Calculated properties

1. diamond cubic silicon, pair made of Te at a substitutional site and the O interstitial (Te$_{\mathrm{Si}}$–O$_{\mathrm{i}}$), defect charge of 0: DFT-r2SCAN (remark: such values missed their lab check; one k-point can split like atoms by about 0.3 eV; the frozen core may make Si's shifts 10 to 20% too large) Si 2p E$_B$(defective) − E$_B$(pristine) in the initial-state picture for an atom 1.5 Å from the defect centre 1.11 eV, initial-state Si 2p core-level binding-energy shift relative to the perfect crystal, averaged over 3 atoms 3.0 Å from the defect center 0.44 eV, Si 2p E$_B$(defective) − E$_B$(pristine) in the initial-state picture for an atom 3.3 Å from the defect centre 0.09 eV, Si 2p E$_B$(defective) − E$_B$(pristine) in the initial-state picture for an atom 3.4 Å from the defect centre 0.09 eV, Si 2p E$_B$(defective) − E$_B$(pristine) in the initial-state picture for an atom 3.6 Å from the defect centre 0.14 eV, silicon 2p initial-state chemical shift in binding energy, referenced to the perfect lattice and averaged over the 2 atoms in the lower-valued of 2 distinct sets lying 3.8 Å from the centre of the defect -0.11 eV